Calculated properties

Formula & Case & Method & Remark & Molecular adsorption energy (negative if bound) [eV] \\
\hline
amorphous SiO$_{2}$ with 4.1 OH/nm² & (1,3-cyclohexadiene)(methylcyclopentadienyl)iridium adsorbed on a full inhibitor layer of (dimethylamino)trimethylsilane (bound by SiMe3(NMe2) + H* → SiC3H9* + C2H7N; 2.8 per nm²), 1.45 nm² surface unit cell & optB88-vdW//r²SCAN+rVV10 & not checked against measurements; one patch of a glass that a learned potential made; the slab has a lower form & -0.84 \\
pristine TiN(100) & diethylzinc adsorbed on a full inhibitor layer of butanethiol (bound by BuSH → C4H9S* + ½ H2; 5.6 per nm²), 1.78 nm² surface unit cell & optB88-vdW//r²SCAN+rVV10 & not checked against measurements; its electronic state is in doubt; the reference layer relaxed to a lower form & -0.48 \\